Rh (Fm-3m), +2% biaxial strain in the (110) plane by AM05 => density of states within about 0.2 eV of the Fermi energy 1.358 states/eV per atom, average v<sub>F</sub> 5.878 10⁵ m/s, strain energy per atom 19.72 meV per atom, mean in-plane normal stress in the tension-positive convention 11.63 GPa
GePS (C2/m) by MACE-MPA-0 (machine-learned potential) (remark: doubtful: it includes the strain energy of another functional's geometry) => formation energy from the elements 0.11 eV/atom